First-principles data

- AlGaIn2P4 (R3m), with the lattice vectors of In2GaAlAs4: DFT-PBEsol theoretical minimum direct band gap 0.379 eV
- titanium(IV) selenide (P63mc), under biaxial strain of -1.6% in the (0001) plane: r2SCAN+D3(BJ) electronic DOS in a window of about ±0.2 eV centered on the Fermi energy 0.272 states/eV per atom, ΔE vs. the undeformed cell 5.938 meV per atom, average in-plane stress (tensile positive) -2.354 GPa
- elemental chlorine (I-43m): HSE06+D3 direction-averaged hole mass mh (harmonic mean) 3.002 m_0
- GaPd8Mn2 (C2/m): DFT-PBEsol (remark: not the ground state) average Mn-site bond length (12 nearest neighbors) 2.722 Å
- C8H6Br2N2 (Pca21): r2SCAN+D3(BJ) theoretical band gap 3.20 eV
- Sn3Ge2Si7 (Cm), uniaxially strained by +2.4% along [001], zero transverse strain: DFT-PBEsol electronic DOS in a window of about ±0.4 eV centered on the Fermi energy 0.142 states/eV per atom, ΔE vs. the undeformed cell 4.330 meV per atom, stress along the uniaxial loading direction (positive for tension) 2.491 GPa
- Be3MgSe4 (P-43m): PET-OMAD-S (machine-learned potential) arithmetic mean of the Voigt and Reuss shear moduli 34.85 GPa, Hill-averaged Young's modulus 89.08 GPa, elastic stiffness constant C11 101.0 GPa, elastic stiffness constant C12 49.79 GPa, elastic stiffness constant C44 42.87 GPa, Voigt-Reuss-Hill Poisson ratio ν_VRH 0.278
- ZnCd5S3Se3 (P3m1): TPSS direction-averaged hole mass mh (harmonic mean) 0.289 m_0
- SrCaAg2AsP (P-3m1), -1.5% biaxial strain in the (0001) plane: DFT-PBEsol V/N 21.7 Å3/atom
- Mo2Pt2S5Te3 (P3m1): DFT (LDA) theoretical band gap 0.00 eV
- CoTi (Pm-3m), under biaxial strain of +1% in the (110) plane: MACE-MPA-0 (machine-learned potential) ΔE vs. the undeformed cell 1.645 meV per atom, average in-plane stress (tensile positive) 1.953 GPa
- Sr2SiGeH12 (R-3m), under biaxial strain of +1.2% in the (0001) plane: DFT-HSE06 theoretical band gap 1.99 eV
- UCdO4 (Cmmm), +1.6% uniaxial strain along [001]: HISS theoretical minimum direct band gap 4.747 eV
- Ga6Fe5Mn (Immm): DFT-PBEsol (remark: not the ground state) ΔEf -0.11 eV atom⁻¹
- AlSbSe4 (C2/m): rVV10 ΔEf -0.34 eV atom⁻¹
- Y4CuZnGa2 (R-3m): PET-OMat-S (machine-learned potential) V/N 22.5 Å3/atom
- ZrSe2O6 (P-3m1): rev-vdW-DF2 (remark: doubtful) direction-averaged hole mass mh (harmonic mean) 1.903 m_0
- Zr3HfSb2As2 (P3m1): HSEsol V/N 21.4 Å3/atom
- Ag2GeS2Te (Imm2): DFT-HSE06 ΔEf -0.25 eV atom⁻¹
- Sn3Ge3SeS3Te2 (P1), ordering with P1 symmetry, 50% of pairs unlike: PET-OMAD-S (machine-learned potential) bulk elastic modulus 40 GPa
- beta-trisilicon tetranitride, -0.8% [0001] uniaxial strain: DFT-PBEsol electron effective mass m* 0.50 m_0 [lab value: Si3N4 (amorphous): electron mass = 0.5 m_e (film, approximate value)]
- CuUKS3 (Cmcm): DFT-PBEsol ΔEf -1.18 eV atom⁻¹
- GaNiIrLi (F-43m), with the lattice vectors of MgIrNiGa: DFT-PBEsol magnetization M 0.00 μB per atom
- RhNb (Pmma): DFT-r2SCAN ΔEf -0.45 eV atom⁻¹